At the r²SCAN molecular dynamics level, the recoil ejection of SiO from the surface of H-terminated Si$_{0.5}$Ge$_{0.5}$(100)-(2×1), one H per dimer atom, with added O at 13.1 nm⁻² (outward-normal kick to the whole SiO group incl. shared ligands, 3 Si-O and 1 O-Si bonds to the surface, Si 4.83 Å below the highest atom, 1.22 nm² cell, 0 K, single trajectory at 22.4 eV recoil) shows a maximum pull-back force F$_{max}$(SiO) of 11.92 eV/Å, a SiO displacement along the outward normal at peak force of 0.79 angstrom, an ejection angle from the surface normal as the SiO clears the surface of 52 deg, an in-plane translational energy of SiO on leaving the surface of 0.86 eV, a rovibrational kinetic energy of SiO as it clears the surface of 0.15 eV and a kinetic energy in the slab upon escape of the SiO species of 5.82 eV.